DFT results

vdW-DF3-opt2 predicts that a neutral tungsten vacancy defect in WPd6In (P4/mmm, #123) (32-atom cell, chemical potentials of the pure elements) (remark: doubtful: it includes the strain energy of another functional's geometry) has a defect formation energy of -0.04 eV.

DFT-PBEsol gives neutral silver on the calcium site in CaLa4Ag5 (P4/mmm, #123) (40-atom cell, chemical potentials of the pure elements) a defect formation energy of 1.00 eV.

r2SCAN+rVV10 predicts that a neutral cobalt vacancy defect in Cr3Co (Pm-3n, #223) (Cr-rich limit, 32-atom supercell) has a defect formation energy of 4.06 eV.

MACE-MPA-0 (machine-learned potential) gives neutral titanium on the silicon site in Ti4SiN2 (Cmcm, #63) (42-atom cell, chemical potentials of the pure elements) a defect formation energy of 2.84 eV.

DFT-HSE06 predicts that a neutral Mg-on-Zn antisite (site 1 of 3) in MgZn3SSe3 (Cm) (32-atom cell, from the pure elements) (remark: doubtful: it includes the strain energy of another functional's geometry) has a defect formation energy of -1.04 eV.

rVV10 predicts that a neutral tin vacancy defect (site 1 of 4) in ordered Sn0.5Ge0.0625Si0.4375 (P-4, #81) (32-atom cell, chemical potentials of the pure elements) (remark: doubtful: it includes the strain energy of another functional's geometry) has a defect formation energy of 2.84 eV.

rVV10 gives a neutral platinum vacancy defect (site 5 of 5) in ordered PtS0.2Se1.6Te0.2 (P3m1, #156) (45-atom cell, chemical potentials of the pure elements) a defect formation energy of 2.05 eV.

DFT-PBEsol predicts that a neutral Ge interstitial in Nb5Ge3 (P63/mcm) (32-atom cell, Ge-rich) has a defect formation energy of -1.03 eV.

DFT-HSE06 predicts that a neutral calcium vacancy defect in ordered RbSr0.5Ca0.5As (P-4m2, #115) (24-atom cell, chemical potentials of the pure elements) (remark: doubtful: it includes the strain energy of another functional's geometry) has a defect formation energy of 3.92 eV.

DFT-HSE06 predicts that neutral selenium on the lead site (site 5 of 5) in ordered PbSe0.75Te0.25 (C2/m, #12) (32-atom cell, chemical potentials of the pure elements) has a defect formation energy of 1.99 eV.

r2SCAN+rVV10 predicts that a neutral palladium vacancy defect in MgPd4Zn2Ga (P4/mmm, #123) (32-atom cell, chemical potentials of the pure elements) has a defect formation energy of 1.82 eV.

DFT-r2SCAN predicts that neutral molybdenum on the iron site in iron(II) molybdate (FeMoO4) (F-43m, #216) (24-atom cell, chemical potentials of the pure elements) has a defect formation energy of 1.62 eV.

PET-OMAD-S (machine-learned potential) gives a neutral palladium self-interstitial in LaPd4P2 (P4_2/mnm, #136) (28-atom cell, chemical potentials of the pure elements) a defect formation energy of 2.50 eV.

MACE-MPA-0 (machine-learned potential) predicts that neutral palladium on the cobalt site in V6CoPd (Pm-3, #200) (32-atom cell, chemical potentials of the pure elements) has a defect formation energy of 0.18 eV.

DFT-HSE06 gives a neutral barium self-interstitial in NaBaHgBi (F-43m, #216) (32-atom cell, chemical potentials of the pure elements) (remark: doubtful: it includes the strain energy of another functional's geometry) a defect formation energy of 0.99 eV.

PET-OMat-S+D3(BJ) (machine-learned potential) gives a neutral P vacancy in pyrite-type PtP2 (Pa-3) (24-atom cell, P-rich) a defect formation energy of 3.69 eV.

MS-B86bl gives a neutral Cu-on-Pd antisite in PdCuGaO4 (Imma) (28-atom cell, from the pure elements) (remark: doubtful: it includes the strain energy of another functional's geometry) a defect formation energy of -0.26 eV.

HSE06+D3(BJ) predicts that neutral sulfur on the selenium site (site 5 of 7) in ordered Hf0.5Ti0.5S0.25Se1.75 (P3m1, #156) (36-atom cell, chemical potentials of the pure elements) (remark: doubtful: it includes the strain energy of another functional's geometry) has a defect formation energy of -0.50 eV.

PET-MAD-S 1.6 (machine-learned potential) predicts that a neutral hafnium vacancy defect in HfTiN (P3m1, #156) (27-atom cell, chemical potentials of the pure elements) has a defect formation energy of 3.32 eV.

DFT-HSE06 predicts that a neutral aluminum vacancy defect in LaAl2Si2 (I4/mmm, #139) (45-atom cell, chemical potentials of the pure elements) (remark: doubtful: it includes the strain energy of another functional's geometry) has a defect formation energy of -0.13 eV.

mBEEF predicts that neutral tin on the lead site (site 1 of 2) in Pb2CdSnS4 (Pmm2, #25) (32-atom cell, chemical potentials of the pure elements) (remark: doubtful: it includes the strain energy of another functional's geometry) has a defect formation energy of 0.39 eV.

r2SCAN+SOC gives a neutral selenium vacancy defect (site 3 of 3) in LaY4Se5 (R-3m, #166) (30-atom cell, chemical potentials of the pure elements) (remark: doubtful: it includes the strain energy of another functional's geometry) a defect formation energy of 4.60 eV.

DFT-HSE06 predicts that a neutral cadmium vacancy defect (site 3 of 3) in Cd3Zn4Te7 (P1, #1) (42-atom cell, chemical potentials of the pure elements) (remark: doubtful: it includes the strain energy of another functional's geometry) has a defect formation energy of 3.40 eV.

SevenNet-l3i5 (machine-learned potential) predicts that neutral vanadium on the rhodium site in V2RhPt (Cmmm, #65) (32-atom cell, chemical potentials of the pure elements) has a defect formation energy of 0.76 eV.

PET-OMat-S (machine-learned potential) gives a neutral Al-on-Cr antisite in ZrCr2Al4 (I4/mmm) (28-atom cell, from the pure elements) a defect formation energy of 0.09 eV.

DFT-r2SCAN gives a neutral Al-on-Zn antisite in Ag3Zn3Al (P63/m) (28-atom cell, from the pure elements) (remark: doubtful) a defect formation energy of 0.13 eV.

PET-MAD-S 1.6 (machine-learned potential) gives a neutral palladium vacancy defect (next to 4 Nb and 8 Pd) in CaNbPd6 (P4/mmm, #123) (32-atom cell, chemical potentials of the pure elements) a defect formation energy of 2.15 eV.

DFT-r2SCAN predicts that a neutral Si vacancy (next to 6 Cu, 2 Hf and 1 Ti) in Hf2TiCu4Si4 (C2/m) (33-atom cell, from the pure elements) has a defect formation energy of 2.00 eV.

PET-OMat-S (machine-learned potential) gives neutral niobium on the tantalum site in Ti3Ta2NbRu6 (I4/mmm, #139) (24-atom cell, chemical potentials of the pure elements) a defect formation energy of 0.37 eV.

TM gives a neutral Ca-on-In antisite in CaInAlS4 (Cmcm) (28-atom cell, from the pure elements) (remark: doubtful: it includes the strain energy of another functional's geometry) a defect formation energy of -1.41 eV.

DFT-PBEsol predicts that a neutral Ru vacancy (next to 2 Cu, 6 Ru and 6 Ta) in Ta3Ru4Cu (Pmmm) (32-atom cell, from the pure elements) has a defect formation energy of 2.24 eV.

DFT-HSE06 gives a neutral gold vacancy defect in PtPd6Au2 (C2/m, #12) (36-atom cell, chemical potentials of the pure elements) (remark: doubtful: it includes the strain energy of another functional's geometry) a defect formation energy of 1.43 eV.